{"formula": "the aqueous equilibrium [Co(C2H7O7P2)(H2O)4]⁺ ⇌ [Co(C2H6O7P2)(H2O)4] + H⁺", "case": "ligand, in any protonation state: 1-hydroxyethane-1,1-diphosphonate", "xc": "ωB97M-V/SMD//B3LYP-D4 with 12 explicit outer waters", "remark": "this method missed its lab check; the method's mean absolute error on like measurements is 1.6 log units", "pKa at 25 °C": -1.3, "standard Gibbs energy of reaction at 25 °C [kJ/mol]": -7.6}
{"formula": "the aqueous equilibrium [Hg(H2O)6]²⁺ ⇌ [Hg(OH)(H2O)2]⁺ + 3 H2O + H⁺", "xc": "ωB97M-V/C-PCM//B3LYP-D4 with no outer waters and a literature proton hydration energy", "remark": "the same calculation in ωB97M-V/SMD missed its lab check", "pKa at 25 °C": 0.6}
{"formula": "acid dissociation [TaF2(OH)3(H2O)] ⇌ [TaF2(OH)4]⁻ + H⁺ in water", "xc": "LC-ωPBE-D3(BJ)/SMD//B3LYP-D4 with no outer waters and a literature proton hydration energy", "remark": "the same calculation in ωB97M-V/SMD missed its lab check; the method's mean absolute error on like measurements is 4.1 log units", "pKa at 25 °C": 4.5}
{"formula": "conversion of aqueous [Cu(NH3)3(H2O)2]²⁺ to [Cu(NH3)3(OH)]⁺ and H⁺ accompanied by loss of one H2O", "xc": "PBE0-D3(BJ)/SMD//B3LYP-D4 with no outer waters and a literature proton hydration energy", "remark": "the same calculation in ωB97M-V/SMD missed its lab check; the method's mean absolute error on like measurements is 4.1 log units", "pKa at 25 °C": 9.0}
{"formula": "solution-phase equilibrium [Hf(OH)3(H2O)4]⁺ ⇄ [Hf(OH)4(H2O)2] + H⁺ + H2O (solvent: water)", "xc": "r²SCAN-D4/SMD//B3LYP-D4 with no outer waters and a literature proton hydration energy", "remark": "the same calculation in ωB97M-V/SMD missed its lab check; the method's mean absolute error on like measurements is 4.0 log units", "pKa at 25 °C": 1.4}
{"formula": "dissociation of C6H7O7⁻ into H⁺ and C6H6O7²⁻ in water", "case": "ligand, in any protonation state: citrate", "xc": "ωB97M-V/C-PCM//B3LYP-D4 with no outer waters and a literature proton hydration energy", "remark": "the same calculation in ωB97M-V/SMD missed its lab check", "pKa at 25 °C": 4.0}
{"formula": "deprotonation of [Mg(NH3)(H2O)5]²⁺ in water to give [Mg(NH3)(OH)(H2O)4]⁺ and H⁺", "xc": "ωB97M-V/SMD//B3LYP-D4 with 12 explicit outer waters", "remark": "this method missed its lab check; the method's mean absolute error on like measurements is 1.6 log units", "pKa at 25 °C": 8.5, "standard Gibbs energy of reaction at 25 °C [kJ/mol]": 48.8}
{"formula": "acid dissociation [HfF3(OH)(H2O)2] ⇌ [HfF3(OH)2(H2O)]⁻ + H⁺ in water", "xc": "ωB97M-V/SMD//B3LYP-D4 with 12 explicit outer waters", "remark": "this method missed its lab check; the method's mean absolute error on like measurements is 1.6 log units", "pKa at 25 °C": 6.8, "standard Gibbs energy of reaction at 25 °C [kJ/mol]": 39.1}
{"formula": "aqueous equilibrium [Bi(NH3)2(H2O)6]³⁺ ⇌ [Bi(NH3)2(OH)(H2O)3]²⁺ + 2 H2O + H⁺", "xc": "LC-ωPBE-D3(BJ)/SMD//B3LYP-D4 with no outer waters and a literature proton hydration energy", "remark": "the same calculation in ωB97M-V/SMD missed its lab check; the method's mean absolute error on like measurements is 4.1 log units", "pKa at 25 °C": -3.4}
{"formula": "dissociation of C4H5O4⁻ into H⁺ and C4H4O4²⁻ in water", "case": "ligand, in any protonation state: succinate", "xc": "DLPNO-CCSD(T)/CBS//B3LYP-D4 plus ωB97M-V/SMD solvation with no outer waters and a literature proton hydration energy", "remark": "the same calculation in ωB97M-V/SMD missed its lab check; the method's mean absolute error on like measurements is 3.2 log units", "pKa at 25 °C": 10.3}
{"formula": "acid dissociation [Cu(CH2N5)(H2O)] ⇌ [Cu(CH2N5)(OH)]⁻ + H⁺ in water", "case": "ligand, in any protonation state: 5-aminotetrazolate", "xc": "DLPNO-CCSD(T)/CBS//B3LYP-D4 plus ωB97M-V/SMD solvation with no outer waters and a literature proton hydration energy", "remark": "the same calculation in ωB97M-V/SMD missed its lab check; the method's mean absolute error on like measurements is 4.4 log units", "pKa at 25 °C": 8.0}
{"formula": "reversible dissociation of H2S(aq) to HS⁻(aq) and H⁺(aq)", "case": "ligand, in any protonation state: sulfide", "xc": "PBE0-D3(BJ)/SMD//B3LYP-D4 with 12 explicit outer waters", "remark": "the method's mean absolute error on like measurements is 1.6 log units", "pKa at 25 °C": 3.5}
{"formula": "dissociation of [FeF2(H2O)4]⁺ into [FeF2(OH)(H2O)3] and H⁺ in aqueous solution", "xc": "r²SCAN-D4/SMD//B3LYP-D4 with no outer waters and a literature proton hydration energy", "remark": "the same calculation in ωB97M-V/SMD missed its lab check; the method's mean absolute error on like measurements is 4.0 log units", "pKa at 25 °C": 2.6}
{"formula": "acid dissociation [PtCl3(OH)(H2O)2] ⇌ [PtCl3(OH)2(H2O)]⁻ + H⁺ in water", "xc": "ωB97M-V/SMD//B3LYP-D4 with no outer waters and a literature proton hydration energy", "remark": "this method missed its lab check; the method's mean absolute error on like measurements is 4.1 log units; a species may have a lower form", "pKa at 25 °C": -0.4, "standard Gibbs energy of reaction at 25 °C [kJ/mol]": -2.4}
{"formula": "dissociation of [Fe(OH)3(H2O)3] into [Fe(OH)4]⁻, H⁺ and 2 H2O in water", "xc": "ωB97M-V/C-PCM//B3LYP-D4 with no outer waters and a literature proton hydration energy", "remark": "the same calculation in ωB97M-V/SMD missed its lab check", "pKa at 25 °C": 0.1}
{"formula": "aqueous hydrolysis step [MoO2F2(OH)]⁻ + H2O → [MoO3F2(H2O)]²⁻ + H⁺", "xc": "ωB97M-V/SMD//B3LYP-D4 with no outer waters and a literature proton hydration energy", "remark": "this method missed its lab check; the method's mean absolute error on like measurements is 4.1 log units", "pKa at 25 °C": 10.9, "standard Gibbs energy of reaction at 25 °C [kJ/mol]": 62.4}
{"formula": "the aqueous equilibrium [TaF4(OH)(H2O)] ⇌ [TaF4(OH)2]⁻ + H⁺", "xc": "r²SCAN-D4/SMD//B3LYP-D4 with no outer waters and a literature proton hydration energy", "remark": "the same calculation in ωB97M-V/SMD missed its lab check; the method's mean absolute error on like measurements is 4.0 log units", "pKa at 25 °C": -2.3}
{"formula": "the aqueous equilibrium [MoCl(OH)3(H2O)2] ⇌ [MoCl(OH)4(H2O)]⁻ + H⁺", "xc": "PBE0-D3(BJ)/SMD//B3LYP-D4 with no outer waters and a literature proton hydration energy", "remark": "the same calculation in ωB97M-V/SMD missed its lab check; the method's mean absolute error on like measurements is 4.1 log units", "pKa at 25 °C": 8.0}
{"formula": "deprotonation of [Pb(C3H4N2)(H2O)3]²⁺ in water to give [Pb(C3H4N2)(OH)(H2O)2]⁺ and H⁺", "case": "ligand, in any protonation state: imidazole", "xc": "r²SCAN-D4/SMD//B3LYP-D4 with 12 explicit outer waters", "remark": "the same calculation in ωB97M-V/SMD missed its lab check; the method's mean absolute error on like measurements is 2.6 log units", "pKa at 25 °C": 5.6}
{"formula": "acid dissociation [Ta(O2)(OH)3(H2O)2] ⇌ [Ta(O2)(OH)4(H2O)]⁻ + H⁺ in water", "case": "ligand, in any protonation state: peroxide", "xc": "PBE0-D3(BJ)/SMD//B3LYP-D4 with no outer waters and a literature proton hydration energy", "remark": "the same calculation in ωB97M-V/SMD missed its lab check; the method's mean absolute error on like measurements is 4.1 log units", "pKa at 25 °C": 8.1}
{"formula": "deprotonation of [Pd(C3H4N2)(H2O)3]²⁺ in water to give [Pd(C3H4N2)(OH)(H2O)2]⁺ and H⁺", "case": "ligand, in any protonation state: imidazole", "xc": "ωB97M-V/C-PCM//B3LYP-D4 with no outer waters and a literature proton hydration energy", "remark": "the same calculation in ωB97M-V/SMD missed its lab check", "pKa at 25 °C": -4.2}
{"formula": "acid dissociation [TiO(C3H2O4)(H2O)3] ⇌ [Ti(C3H2O4)(OH)3(H2O)]⁻ + H⁺ in water", "case": "ligand, in any protonation state: malonate", "xc": "ωB97M-V/SMD//B3LYP-D4 with no outer waters and a literature proton hydration energy", "remark": "this method missed its lab check; the method's mean absolute error on like measurements is 4.1 log units", "pKa at 25 °C": -0.1, "standard Gibbs energy of reaction at 25 °C [kJ/mol]": -0.5}
{"formula": "the aqueous equilibrium [Fe(NH3)2(H2O)4]³⁺ ⇌ [Fe(NH3)2(OH)(H2O)3]²⁺ + H⁺", "xc": "ωB97M-V/C-PCM//B3LYP-D4 with no outer waters and a literature proton hydration energy", "remark": "the same calculation in ωB97M-V/SMD missed its lab check", "pKa at 25 °C": -12.7}
{"formula": "reversible dissociation of C6H6O(aq) to C6H5O⁻(aq) and H⁺(aq)", "case": "ligand, in any protonation state: phenolate", "xc": "ωB97M-V/SMD//B3LYP-D4 with no outer waters and a literature proton hydration energy", "remark": "this method missed its lab check; the method's mean absolute error on like measurements is 3.0 log units", "pKa at 25 °C": 14.5, "standard Gibbs energy of reaction at 25 °C [kJ/mol]": 82.8}